orthorhombic Y₂NiZnSi₂ [No. 25] / OFR2 (remark: doubtful: it includes the strain energy of another functional's geometry) / E_f: -0.77 eV/atom
monoclinic YAgSe₂ [No. 10] / vdW-DF2 (remark: doubtful: it includes the strain energy of another functional's geometry) / E_f: -1.26 eV/atom